With TM, we obtain for VRuFe₄ (F-43m) (in the unit cell of TaRuFe₄) (remark: doubtful) a DOS within ~0.2 eV of EF of 1.210 states/eV per atom, a spin polarization near the Fermi level of -25.83 % and a highest spin magnetic moment among all atomic sites of 1.895 μ_B.

With GFN1-xTB (tight binding), we obtain for ordered In₀.₄Ga₀.₂Al₀.₄P (R3m) a mean atomic volume of 23.5 Å^3/atom.

With HSE06, we obtain for Sc2FeRu (P4/mmm) (remark: doubtful) an ω_max(Γ) of the simulation cell of 295.0 1/cm.

With AM05, we obtain for Sr3Mg2CoO6 (C2) a magnetization M of 0.25 μB per atom.